r2SCAN on HSE06 geometries predicts that the complex formed by oxygen-site nitrogen and oxygen-site nitrogen in rutile tin(IV) oxide (P4$_2$/mnm, tetragonal) (charge -1, spin 1/2, about Cs symmetry, nucleus: Sn with 6 O at 2.04 to 2.07 Å, 4.7 Å from the atom with the most spin) (remark: the isotropic part lacks core polarization) has a ¹¹⁹Sn isotropic hyperfine parameter of 28.2 MHz and an anisotropic ¹¹⁹Sn hyperfine coupling constant b (A∥ = a + 2b) of 0.65 MHz.